{"compound": "HF-modified wurtzite ZnO(10-10) (4.5 molecules/nm² adsorbed on the clean surface)", "system": "surface unit cell of 1.34 nm²", "method": "r²SCAN+rVV10", "remark": "a rebuilt layer, which a real surface needn't reach; from a provisional projection", "mean ICOHP for F-Zn pairs where the added F binds to 3 Zn [eV]": -1.19, "mean fluorine–zinc bond order (ICOBI) for added fluorine bound to 3 Zn": 0.13}